crystal	symmetry	case	theory	remark	magnetic moment of Co [μB]
Rh	Fm-3m	solute Co on the (111) surface, unreconstructed, with the B step (close-packed, with a triangular microfacet), on the vicinal (332) surface with terraces 12.3 Å wide, one Co per 8.0 Å of step, with Co in place of a top-layer Rh atom at the step's foot	DFT-PBEsol	-	1.7
Ru	P63/mmc	Co impurity on the (0001) surface, Co substituting for a step-edge Ru atom at the close-packed A step (square microfacet), one per 8.1 Å of step, unreconstructed vicinal (01-19) surface, alternating A and B steps, mean terrace width 10.5 Å	r2SCAN+rVV10 on rescaled PBEsol geometries	this functional magnetizes the slab; a lower electronic state may be missing	2.0